compound; system; theory; remark; result
amorphous In-Ga-Zn oxide (In:Ga:Zn = 3:1:1); "Zn atom (neighbours O at 1.94, 1.97, 2.05 and 2.49 Å; H at 1.73 Å; nearest metal Ga at 2.87 Å; 1.73 Å from the defect) at an O vacancy holding two H (charge 0; as two H on metals; the missing O was bonded to 2 In and 1 Ga; nearest metals In at 1.8 Å, Ga at 2.0 Å, In at 2.9 Å, Zn at 3.1 Å and In at 3.3 Å)"; r2SCAN ΔSCF; "not checked against measurements; a learned potential made the glass; includes a lasting rearrangement of the glass"; Zn 2p core-level binding energy shift relative to the Zn average in the defect-free film 0.05 eV
amorphous In-Zn mixed oxide with a molar In-to-Zn ratio of 1:5; "Zn atom (with a share of the trapped electrons; neighbours O at 2.01, 2.08 and 2.15 Å; nearest metal In at 2.61 Å; 5.16 Å from the defect) at interstitial H (charge -1; as a hydroxyl; nearest metals Zn at 2.3 Å, Zn at 2.5 Å, Zn at 2.5 Å, Zn at 2.5 Å and In at 2.8 Å)"; HSE06 ΔSCF on r2SCAN geometries; "not checked against measurements; a learned potential made the glass; it may ionize in a larger cell; metals trap two of the electrons, and in HSE06 such forms are almost never as stable as charge +1; includes a lasting rearrangement of the glass; without the cell's charged background, about 0.2 eV higher per unit of positive charge"; Zn 2p core-level binding energy shift relative to the Zn average in the defect-free film 0.09 eV
a-InGaZnO (In:Ga:Zn = 1:3:6); "Zn atom (neighbours O at 1.91, 1.99, 2.00 and 2.07 Å; nearest metal Ga at 2.96 Å; 2.43 Å from the defect) at interstitial H (charge +1; as a hydroxyl; nearest metals Zn at 2.3 Å, Zn at 2.4 Å, Zn at 2.5 Å, Zn at 2.6 Å and In at 2.8 Å)"; r2SCAN ΔSCF; "not checked against measurements; a learned potential made the glass; includes a lasting rearrangement of the glass; without the cell's charged background, about 0.2 eV higher per unit of positive charge"; Zn 2p core-level binding energy shift relative to the Zn average in the defect-free film -0.33 eV
amorphous Ga-Zn mixed oxide with a molar Ga-to-Zn ratio of 1:5; "Zn atom (neighbours O at 1.94 and 2.13 Å; H at 1.70 Å; nearest metal Zn at 2.43 Å; 1.61 Å from the defect) at an O vacancy with one H 2.4 Å away (charge -1; as H on metal; the missing O was bonded to 4 Zn; the metals nearest to the vacant site are Zn at 1.6 Å, Zn at 1.6 Å, Zn at 1.8 Å, Zn at 2.3 Å and Zn at 3.2 Å)"; HSE06 ΔSCF on r2SCAN geometries; "not checked against measurements; a learned potential made the glass; the structure isn't a minimum in HSE06; it may ionize in a larger cell; metals trap two of the electrons, and in HSE06 such forms are almost never as stable as charge +1; without the cell's charged background, about 0.2 eV higher per unit of positive charge"; Zn 2p core-level binding energy shift relative to the Zn average in the defect-free film -0.20 eV
amorphous InGaZn₄O₇ capped with amorphous Al₂O₃; "Zn atom (bonded to 4 O at 1.92 to 2.02 Å; 4.3 Å from the defect's centre; 5.1 Å into the amorphous InGaZn4O7 from the interface) at N on O's site with added H (charge +3; spin moment 1 μB; 5.8 Å into the amorphous InGaZn4O7 from the interface) in a stack"; HSE06 ΔSCF; "atoms' shifts narrowly missed their lab check; one small model of the interface; the mean of any spin-split line; includes a wider rearrangement of the stack; atoms move off their sites"; Zn 2p chemical shift relative to the same atom in the absence of the defect 0.92 eV
melt-quenched amorphous InGaZnO₄ (quench rate 3 K/ps); "Zn atom (with a share of the trapped electrons; neighbours O at 1.96, 2.21 and 2.31 Å; nearest metal Zn at 2.53 Å; 1.57 Å from the defect) at an O vacancy with one H 3.4 Å away (charge -1; as H on metal; the missing O was bonded to 2 Ga and 2 Zn; the metals nearest to the vacant site are Zn at 1.3 Å, Zn at 1.6 Å, Ga at 2.3 Å, In at 2.8 Å and Ga at 3.2 Å)"; r2SCAN ΔSCF; "not checked against measurements; a learned potential made the glass; it may ionize in a larger cell; metals trap two of the electrons, and in HSE06 such forms are almost never as stable as charge +1; without the cell's charged background, about 0.2 eV higher per unit of positive charge"; Zn 2p core-level binding energy shift relative to the Zn average in the defect-free film -0.22 eV